Computed values

| Crystal | Space group | Method | E_f [eV/atom] |
|---|---|---|---|
| Nd2MgNi2 | P4/mbm, No. 127 | r²SCAN | -0.3 |